Simulation summary

With r2SCAN ΔSCF, we obtain for the O atom (of those within 4 Å) whose 1s level changes most at an O vacancy (charge +2) in amorphous InGaZnO4 (remark: not checked against measurements; a learned potential made the glass; without the cell's charged background, about 0.2 eV higher per unit of positive charge; some sites include a lasting rearrangement of the glass) a ΔE_B(O 1s) relative to the O average in the defect-free film (mean of the 3 sites coordinated to 3 In) of 0.09 eV, a ΔBE(O 1s) vs. the defect-free film's O mean, avg. of the 7 sites bonded to 1 In + 2 Ga of 0.48 eV, a ΔE_B(O 1s) relative to the O average in the defect-free film (mean of the 8 sites coordinated to 1 In, 1 Ga and 1 Zn) of 0.25 eV and a ΔE_B(O 1s) relative to the O average in the defect-free film (mean of the 11 sites coordinated to 1 In, 1 Ga and 2 Zn) of 0.61 eV.
Calculations on an O atom (of a hydroxyl; neighbours In at 2.08 Å (which has 5 O), Ga at 2.13 Å (5 O), In at 2.36 Å (6 O); H at 0.965 Å; 0.97 Å from the defect) at interstitial H (charge -1; as a hydroxyl; nearest metals Ga at 2.5 Å, Ga at 2.7 Å, In at 2.7 Å, In at 2.7 Å and Zn at 2.8 Å) in amorphous phase of In-Ga-Zn-O with 1:4:1 cation stoichiometry with r2SCAN ΔSCF (remark: a learned potential made the glass; metals trap two of the electrons, and in HSE06 such forms are almost never as stable as charge +1; includes a lasting rearrangement of the glass; without the cell's charged background, about 0.2 eV higher per unit of positive charge) yield an O 1s core-level shift (CLS) from the mean O binding energy in the pristine film of 1.24 eV.
Calculations on an O atom (neighbours Zn at 1.91 Å (which has 3 O), In at 2.09 Å (5 O), In at 2.10 Å (6 O); 3.07 Å from the defect) at an O vacancy with one H 3.0 Å away (charge -1; as H on metal; the missing O was bonded to 2 Ga and 1 Zn; the metals nearest to the vacant site are Zn at 1.8 Å, In at 2.0 Å, In at 2.5 Å, Ga at 3.3 Å and Ga at 3.5 Å) in amorphous phase of In-Ga-Zn-O with 2:3:1 cation stoichiometry with HSE06 ΔSCF on r2SCAN geometries (remark: not checked against measurements; a learned potential made the glass; metals trap two of the electrons, and in HSE06 such forms are almost never as stable as charge +1; includes a lasting rearrangement of the glass; without the cell's charged background, about 0.2 eV higher per unit of positive charge) yield an O 1s core-level shift (CLS) from the mean O binding energy in the pristine film of -1.15 eV.
With HSE06 ΔSCF on r2SCAN geometries, we obtain for an O atom (neighbours Ga at 1.87 Å (which has 4 O), In at 2.08 Å (5 O), In at 2.11 Å (5 O)) in amorphous In-Ga oxide (In:Ga = 1:2) (defect-free, quenched sample 8) (remark: not checked against measurements; a learned potential made the glass) an O 1s core-level shift (CLS) from the mean O binding energy in the pristine film of -0.16 eV.
Calculations on an O atom (bonded to 1 Nb at 1.98 Å and 3 Ru at 2.14 to 2.20 Å; bonded to the added Nb; 1.5 Å outside the electrode's outer plane) at Nb on Si's site (2.5 Å into the amorphous SiO2 from the electrode's outer plane) in a stack of Ru(0001)/a-SiO2/Ru(0001) stack with 1.1 extra O atoms per nm² with PBEsol ΔSCF on r2SCAN geometries (remark: atoms' shifts narrowly missed their lab check; one small model of the interface; the shift's zero is unsure by a few tenths of an eV) yield an O 1s core-level shift relative to the mean binding energy 3 to 5.5 Å from the metal in defect-free amorphous SiO2 of -1.50 eV, an initial-state contribution to the O 1s core-level shift relative to the average line 3 to 5.5 Å from the metal in defect-free amorphous SiO2 of 1.12 eV and a final-state relaxation contribution to the O 1s BE shift relative to the average for atoms 3 to 5.5 Å from the metal in pristine amorphous SiO2 of -2.62 eV.
With HSE06 ΔSCF on r2SCAN geometries, we obtain for N on O's site next to Ta on Hf's site in HfZrO4 (Pc) (polar orthorhombic phase, Hf and Zr in alternate (001) planes, charge +2, on the O site with 2 Hf at 2.04 to 2.13 Å and 1 Zr at 2.17 Å, atom: O with 1 N at 1.55 Å, 1 Ta at 1.97 Å and 1 Zr at 2.23 Å, 1.5 Å from the defect) (remark: such values missed their lab check) a ΔE_B(O 1s) relative to the same site in the perfect lattice of 2.49 eV and an O 1s XPS chemical shift vs. the mean of all oxygen sites in the defect-free crystal of 2.24 eV.
Calculations on an O atom (bonded to 1 C at 1.44 Å and 1 Al at 1.74 Å with an angle of 139°; 2.5 Å from the defect's centre; 0.5 Å into the amorphous Al2O3 from the interface at the C face (000-1) of 4H-SiC) at an O vacancy (charge -2; 1.8 Å into the amorphous Al2O3 from the interface at the C face (000-1) of 4H-SiC) in a stack of 4H-SiC(0001) with an overlayer of Al2O3 with r2SCAN ΔSCF on HSE06 geometries (remark: atoms' shifts narrowly missed their lab check; one small model of the interface) yield an O 1s core-level shift (CLS) referenced to the same atom in the defect-free cell of -0.79 eV.
With HSE06 ΔSCF on r2SCAN geometries, we obtain for Si on Hf's site next to interstitial H in HfSiO4 (I41/amd) (charge -1, atom: O with 1 Si at 1.58 Å and 1 Hf at 2.06 Å, 1.8 Å from the defect) (remark: such values missed their lab check) a change in oxygen 1s binding energy from its perfect-crystal value of -1.66 eV.
Calculations on an O atom (neighbours Zn at 2.06 Å (which has 3 O), In at 2.12 Å (5 O), In at 2.17 Å (5 O), In at 2.33 Å (6 O); 2.72 Å from the defect) at an O vacancy (charge 0; the missing O was bonded to 1 In and 3 Zn; nearest metals Zn at 1.6 Å, Zn at 1.8 Å, Zn at 1.8 Å, In at 2.6 Å and Zn at 3.1 Å) in a-In-Zn-O (cation ratio In:Zn = 1:3) with LAK ΔSCF on r2SCAN geometries (remark: not checked against measurements; a learned potential made the glass) yield an O 1s core-level shift (CLS) from the mean O binding energy in the pristine film of -0.12 eV.
With r2SCAN ΔSCF, we obtain for an O atom (bonded to 3 W at 2.08 to 2.29 Å and 1 Zr at 2.22 Å; 1.4 Å from the defect's centre; 0.3 Å outside the electrode's outer plane that the polarization points towards) at a W vacancy (in the electrode's outer plane that the polarization points towards) in a stack of W(001)/o-Hf0.5Zr0.5O2/W(001) heterostructure with excess O at an areal density of 6.0 nm⁻² (remark: atoms' shifts narrowly missed their lab check; one small model of the interface; the stack has a lower, rebuilt form; includes a wider rearrangement of the stack; atoms move off their sites; the shift's zero is unsure by a few tenths of an eV) a ΔBE O 1s vs. the mean reference line at 3 to 5.5 Å from the metal in pristine o-Hf0.5Zr0.5O2 of -0.34 eV.
Calculations on an O atom (in C3H7O; bonded to C, and to Ti of the surface) of the adsorbed product of the step Ti(OiPr)4 → Ti(OiPr)3* + OiPr* on bare anatase TiO2(101) (coverage 0.86 per nm²) with HSE06 ΔSCF on r2SCAN+rVV10 geometries (remark: not checked against measurements; the product may have lower forms) yield an O 1s BE shift vs. O bound to C and Ti in TTIP vapor of 0.02 eV.
With CCSD(T) with a fixed core hole on r2SCAN+rVV10 geometries, we obtain for an O atom (bonded to C) of gaseous formic acid (HCOOH) (in the isolated-molecule limit) an O 1s BE shift from O with 2 bonded H neighbors in H2O vapor of -0.95 eV.
Calculations on an O atom (of a hydroxyl; neighbours Zn at 2.00 Å (which has 4 O), In at 2.26 Å (5 O), In at 2.34 Å (6 O); H at 0.980 Å; 0.98 Å from the defect) at interstitial H (charge -1; as a hydroxyl; nearest metals In at 2.4 Å, Zn at 2.4 Å, In at 2.5 Å, Ga at 2.6 Å and In at 3.1 Å) in amorphous phase of In-Ga-Zn-O with 3:2:1 cation stoichiometry with LAK ΔSCF on r2SCAN geometries (remark: a learned potential made the glass; metals trap two of the electrons, and in HSE06 such forms are almost never as stable as charge +1; without the cell's charged background, about 0.2 eV higher per unit of positive charge) yield an O 1s core-level shift (CLS) from the mean O binding energy in the pristine film of 1.23 eV.
With PBEsol ΔSCF on r2SCAN+rVV10 geometries, we obtain for an O atom (in CO; bonded to C; accepting an H bond from N) of reacted CO (turned into CH2NO (with NH2 from the slab, on Ga)) on GaN(10-10), with one NH2 on each top Ga and one H on each top N (coverage 1.01 per nm²) (remark: not checked against measurements; other products may be lower) a ΔBE(O 1s) vs. O bonded to C in CO(g) of -7.32 eV.
Calculations on an O atom (bonded to 2 Si at 1.60 to 1.62 Å with an angle of 131°; 2.3 Å from the defect's centre; 3.8 Å into the amorphous SiO2 from the interface) at an O vacancy with added 2 F (charge 0; 5.3 Å into the amorphous SiO2 from the interface) in a stack of amorphous InGaZnO4 capped with amorphous SiO2 (model no. 2) with PBEsol ΔSCF on HSE06 geometries (remark: atoms' shifts narrowly missed their lab check; one small model of the interface; includes this model's interface dipole) yield a core-level shift (CLS) of O 1s from its mean binding energy inside the pristine (defect-free) amorphous InGaZnO4 of 2.02 eV, a ΔE_init(O 1s) relative to the mean binding energy inside defect-free a-InGaZnO4 of 0.11 eV and a screening contribution to the O 1s binding-energy shift with respect to the average inside the a-InGaZnO4 without the defect of 1.91 eV.
Calculations on an O atom (bonded to 3 Hf at 2.08 to 2.27 Å; 2.4 Å from the defect's centre; 4.4 Å into the amorphous HfO2 from the interface) at an O vacancy (charge +2; 5.1 Å into the amorphous HfO2 from the interface) in a stack of amorphous HfO2 on amorphous Al2O3 with r2SCAN ΔSCF on HSE06 geometries (remark: atoms' shifts narrowly missed their lab check; one small model of the interface; includes a wider rearrangement of the stack) yield a core-level shift (CLS) of O 1s from its mean binding energy inside the pristine (defect-free) amorphous HfO2 of 0.34 eV.
Calculations on an O atom (bonded to 3 Hf at 2.05 to 2.21 Å; 3.1 Å from the defect's centre; 3.4 Å into the amorphous HfO2 from the interface) at an O vacancy with added 2 F (charge 0; 1.4 Å into the amorphous HfO2 from the interface) in a stack of amorphous HfO2 on amorphous InGa3Zn2O8 with PBEsol ΔSCF on HSE06 geometries (remark: atoms' shifts narrowly missed their lab check; one small model of the interface; includes a wider rearrangement of the stack) yield a core-level shift (CLS) of O 1s from its mean binding energy inside the pristine (defect-free) amorphous HfO2 of -0.45 eV, a ΔE_init(O 1s) relative to the mean binding energy inside defect-free a-HfO2 of -0.44 eV and a screening contribution to the O 1s binding-energy shift with respect to the average inside the a-HfO2 without the defect of -0.01 eV.
With r2SCAN ΔSCF on r2SCAN+rVV10 geometries, we obtain for an O atom (in C11H20O2; bonded to H and C; donating an H bond to O) of reacted 2,2,6,6-tetramethyl-3,5-heptanedione (enol) (inserted into a surface Si-N bond) on Si3N4 (amorphous, 4.3 NH2 + 4.3 NH per nm²) (θ = 0.43 nm⁻²) (remark: not checked against measurements; one small patch, and a learned potential made the glass; the surface is metastable, as it has a lower form; other products may be lower) a core-level O 1s binding-energy shift (relative to O bonded to H and C in gaseous Hthd) of -1.52 eV, an initial-state part of the O 1s shift (relative to O bonded to H and C in gaseous Hthd) of -0.81 eV and a final-state (screening) part of the O 1s shift (relative to O bonded to H and C in gaseous Hthd) of -0.71 eV.
With HSE06 ΔSCF on r2SCAN+rVV10 geometries, we obtain for a surface O atom (bonded to 2 La, and to C of the adsorbate; 1.2 Å above the adsorbate-free surface's top heavy atom) beside reacted hexafluorobutadiene (split into 3 × F (on La) and C4F3 (on La and O)) on La2O3(0001) (hexagonal phase, clean surface) (θ = 0.83 nm⁻²) (remark: its lab check passed, but had no case like this; the substrate's O line converged slowly; other products may be lower; a little less sure, as it converged slowly) a ΔE_B(O 1s) relative to the substrate line of 3.62 eV.
Calculations on an O atom (bonded to 2 Si at 1.61 to 1.62 Å with an angle of 142°; 4.8 Å from the defect's centre; 1.1 Å into the amorphous SiO2 from the Si0.75Ge0.25/SiO2 interface at the channel's upper face) at a Si vacancy with added 3 H (charge +1; 2.9 Å into the Si0.75Ge0.25 from the Si0.75Ge0.25/SiO2 interface at the channel's upper face) in a stack of HfO2/SiO2/Si0.75Ge0.25(001) (channel strained to Si) with r2SCAN ΔSCF on HSE06 geometries (remark: atoms' shifts narrowly missed their lab check; one small model of the interface; the alloy is an ordered stand-in) yield an O 1s core-level shift (CLS) referenced to the same atom in the defect-free cell of 0.05 eV.
Calculations on an O atom (bonded to 2 Si at 1.61 to 1.66 Å with an angle of 135°; 3.6 Å from the defect's centre; 0.5 Å into the Si from the interface) at a Si dangling bond (backed by three Si, a model of the Pb1 centre) with Sb in place of the Si (charge 0; 0.3 Å into the Si from the interface) in a stack of Si(001)–SiO2 interface with HSE06 ΔSCF (remark: atoms' shifts narrowly missed their lab check; one small model of the interface) yield an O 1s core-level shift (CLS) referenced to the same atom in the defect-free cell of 0.04 eV.
Calculations on an O atom (bonded to 1 Ga at 1.83 Å, 1 Al at 1.86 Å and 1 In at 2.24 Å; 1.8 Å from the defect's centre; 0.4 Å into the amorphous Al2O3 from the interface) at a Ga dangling bond (backed by two As and one O) (charge +1; 0.8 Å into the In0.5Ga0.5As from the interface) in a stack of Al2O3 on cation-terminated In0.5Ga0.5As(001) with PBEsol ΔSCF on HSE06 geometries (remark: atoms' shifts narrowly missed their lab check; one small model of the interface; the alloy is an ordered stand-in) yield a core-level shift (CLS) of O 1s from its mean binding energy inside the pristine (defect-free) amorphous Al2O3 of -0.26 eV, a ΔE_init(O 1s) relative to the mean binding energy inside defect-free a-Al2O3 of 1.29 eV and a screening contribution to the O 1s binding-energy shift with respect to the average inside the a-Al2O3 without the defect of -1.55 eV.
With PBEsol ΔSCF on r2SCAN geometries, we obtain for an O atom (bonded to 2 W at 2.04 to 2.11 Å and 1 Hf at 2.05 Å; 3.6 Å from the defect's centre; 1.6 Å into the monoclinic HfO2(010) from the electrode's outer plane) at H on O's site (1.8 Å into the monoclinic HfO2(010) from the electrode's outer plane) in a stack of monoclinic HfO2(010) film with W(110) top and bottom electrodes and 5.6 × 10¹⁴ cm⁻² of extra oxygen (remark: atoms' shifts narrowly missed their lab check; one small model of the interface; includes a wider rearrangement of the stack) an O 1s core-level shift (CLS) referenced to the same atom in the defect-free cell of -1.03 eV, an O 1s binding-energy shift excluding final-state screening, vs. the same atom with no defect of -0.79 eV and an O 1s chemical shift due to final-state effects, relative to the same atom in the defect-free system of -0.24 eV.
Calculations on an O atom (bonded to 3 Al at 1.75 to 2.01 Å; 3.2 Å from the defect's centre; 3.0 Å into the amorphous Al2O3 from the interface) at an O vacancy with added S (charge +2; 5.6 Å into the amorphous Al2O3 from the interface) in a stack of Al2O3 on InGaZnO4 (both amorphous) with r2SCAN ΔSCF on HSE06 geometries (remark: atoms' shifts narrowly missed their lab check; one small model of the interface; includes a wider rearrangement of the stack) yield a core-level shift (CLS) of O 1s from its mean binding energy inside the pristine (defect-free) amorphous Al2O3 of 0.32 eV.
With r2SCAN ΔSCF, we obtain for an O atom (neighbours Ga at 1.85 Å (which has 4 O), Ga at 2.00 Å (6 O), Zn at 2.04 Å (4 O), Zn at 2.18 Å (3 O); 2.87 Å from the defect) at an O vacancy (charge 0; the missing O was bonded to 1 Ga and 2 Zn; nearest metals Zn at 1.4 Å, Ga at 1.7 Å, Zn at 1.9 Å, Ga at 3.1 Å and Ga at 3.4 Å) in a-Ga-Zn-O (cation ratio Ga:Zn = 1:1) (remark: not checked against measurements; a learned potential made the glass) an O 1s core-level shift (CLS) from the mean O binding energy in the pristine film of 0.13 eV.
With RPBE ΔSCF on r2SCAN+rVV10 geometries, we obtain for an O atom (in CH3O; bonded to C, and to W of the surface) of reacted Si(nPr)(OMe)3 (split into C5H13O2Si (on W) and CH3O (on W)) on adsorbate-free W(110) (θ = 0.67 nm⁻²) (remark: not checked against measurements; other products may be lower) a core-level O 1s binding-energy shift (relative to O bonded to C and Si in gaseous Si(nPr)(OMe)3, after adding the adsorbate-free surface's work function) of -1.95 eV.
Calculations on an O atom (bonded to 2 Ti at 1.94 to 2.07 Å and 1 Zr at 2.01 Å; 2.7 Å from the defect's centre; 1.7 Å into the monoclinic ZrO2(010) from the electrode's outer plane) at F on O's site (2.0 Å into the monoclinic ZrO2(010) from the electrode's outer plane) in a stack of TiN(001)/m-ZrO2(010)/TiN(001) stack with 5.5 extra O atoms per nm² with PBEsol ΔSCF on r2SCAN geometries (remark: atoms' shifts narrowly missed their lab check; one small model of the interface; the shift's zero is unsure by a few tenths of an eV) yield a binding-energy shift of the O 1s photoelectron line from its mean position in defect-free m-ZrO2(010) at 3–5.5 Å from the metal of -0.62 eV, an O 1s ΔBE, initial-state part (ref. mean line 3–5.5 Å from the metal in defect-free m-ZrO2(010)) of 0.00 eV and a final-state contribution to the O 1s core-level shift relative to the average line 3 to 5.5 Å from the metal in defect-free monoclinic ZrO2(010) of -0.62 eV.
Calculations on an O atom (in CH3O; bonded to C, and to 3 Zn of the surface) of the adsorbed product of the step OH* + MeOH → OMe* + H2O on hydroxylated wurtzite ZnO(0001), with 5.6 bridging OH per nm² (coverage 0.92 per nm²) with HSE06 ΔSCF on r2SCAN+rVV10 geometries (remark: not checked against measurements; the slab has an unscreened polarization field; the product may have lower forms) yield an O 1s XPS chemical shift referenced to gaseous methanol (O bonded to H and C) of -4.80 eV.
With r2SCAN ΔSCF on HSE06 geometries, we obtain for an O atom (bonded to 2 Si at 1.61 to 1.68 Å with an angle of 125°; 2.5 Å from the defect's centre; 0.9 Å into the amorphous SiO2 from the interface at the Si face (0001) of 4H-SiC) at an O vacancy with added H (charge +1; 0.8 Å into the amorphous SiO2 from the interface at the Si face (0001) of 4H-SiC) in a stack of nitrogen-containing SiO2 on the ±(0001) surfaces of 4H-SiC (remark: atoms' shifts narrowly missed their lab check; one small model of the interface; a lower structure may be missing) an O 1s core-level shift (CLS) referenced to the same atom in the defect-free cell of 1.03 eV.
Calculations on an O atom (neighbours Zn at 1.96 Å (which has 4 O), In at 2.13 Å (5 O), In at 2.16 Å (4 O), In at 2.24 Å (5 O); 2.76 Å from the defect) at an O vacancy holding one H (charge +1; as H on metal; the missing O was bonded to 3 In; nearest metals In at 2.1 Å, In at 2.2 Å, In at 2.2 Å, In at 3.0 Å and In at 3.5 Å) in amorphous phase of In-Ga-Zn-O with 4:1:1 cation stoichiometry with HSE06 ΔSCF on r2SCAN geometries (remark: not checked against measurements; a learned potential made the glass; without the cell's charged background, about 0.2 eV higher per unit of positive charge) yield an O 1s core-level shift (CLS) from the mean O binding energy in the pristine film of 1.01 eV.
Calculations on the Mg-Ti pair (MgHf–TiHf) in baddeleyite-type hafnia (charge -2, atom: O with 1 Ti at 1.80 Å, 1 Mg at 2.09 Å and 1 Hf at 2.14 Å, 1.8 Å from the defect) with PBEsol ΔSCF on r2SCAN geometries (remark: such values missed their lab check) yield a ΔE_B(O 1s) relative to the same site in the perfect lattice of -0.51 eV and an O 1s XPS chemical shift vs. the mean of all oxygen sites in the defect-free crystal of -0.75 eV.
Calculations on an O atom (bonded to 3 Al at 1.74 to 1.83 Å; 3.4 Å from the defect's centre; 1.4 Å into the amorphous Al2O3 from the interface at the N face (000-1) of GaN) at an N dangling bond (backed by three Ga) with O in place of the N (charge 0; 1.2 Å into the GaN from the interface at the N face (000-1) of GaN) in a stack of Al2O3 on GaN(0001) with PBEsol ΔSCF on HSE06 geometries (remark: atoms' shifts narrowly missed their lab check; one small model of the interface; the glass has partly ordered) yield a core-level shift (CLS) of O 1s from its mean binding energy inside the pristine (defect-free) amorphous Al2O3 of -0.09 eV, a ΔE_init(O 1s) relative to the mean binding energy inside defect-free a-Al2O3 of 0.04 eV and a screening contribution to the O 1s binding-energy shift with respect to the average inside the a-Al2O3 without the defect of -0.13 eV.